{"formula": "monoclinic ZrO₂", "sg": "P2₁/c, No. 14", "case": "F-Sc pair (F_{O}–Sc_{Zr}), charge +1, spin 1/2, on the O site with 3 Zr at a mean 2.09 Å, about C1 symmetry, nucleus: Zr with 7 O at 2.04 to 2.26 Å, 2.26 Å from the atom with the most spin", "xc": "HSE06", "⁹¹Zr nuclear quadrupole coupling constant (NQCC) [MHz]": -36.3, "asymmetry parameter of the electric-field-gradient (EFG) tensor": 0.49, "Voronoi spin population of the atom [electrons]": -0.013, "s-orbital spin population in the atom's PAW sphere [electrons]": -0.002, "p contribution to the site's PAW-sphere spin magnetisation [electrons]": -0.001, "d contribution to the site's PAW-sphere spin magnetisation [electrons]": -0.010}